Calculated properties

At the PBE0 level, GaN3ScY [Cm, No. 8] (using the ScInGaN3 cell parameters) shows a calculated smallest direct gap of 4.165 eV.

According to GW (G0W0 from PBE), rock salt cadmium(II) sulfide has a calculated smallest direct gap of 2.911 eV. When CdS (P63mc) is measured, the band gap is 2.4 eV (bulk).

According to DFT-PBE, InBP2 [R3m] (+2% biaxial strain in the (0001) plane) (remark: doubtful: the gap is so narrow that the bands may be crossed or inverted) has a calculated smallest direct gap of 0.108 eV.

According to WC, I2Li4PbSe2 [P4/mmm, No. 123] has a calculated smallest direct gap of 0.775 eV.

At the PBE+D3 level, Cd2STe [P3m1, No. 156] (remark: doubtful: the gap is so narrow that the bands may be crossed or inverted) shows a calculated smallest direct gap of 0.032 eV.

At the HSE06@PBE level, CdIn2Se4 (cadmium indium selenide) [Aem2, No. 39] shows a calculated smallest direct gap of 1.494 eV. As measured, CdIn2Se4 (α, P-42m) has a smallest direct gap of 1.64 eV (optical absorption).

At the PBE+D3 level, cubic rubidium trifluorozincate (+2% biaxial strain parallel to (110)) shows a calculated smallest direct gap of 4.558 eV.

At the DFT (LDA) level, a sheet of WTe2 shows a calculated smallest direct gap of 1.008 eV.